DFT results

Formula  Case  Theory  Remark  Segregation energy from a substitutional site in bulk MoSi2 (negative if bound) [eV]
Ta substituting for Si at the (211) twin boundary in C11b MoSi2  substituting on the most compressed Si site, one solute atom per 0.85 nm²  DFT-r2SCAN  not checked against measurements  -0.64